Calculated properties

WC predicts that W substituting for Nb (W(Nb)) in LiSc2NbO6 [#146] (1 in 4) has a M_tot per cell of 1 μ_B.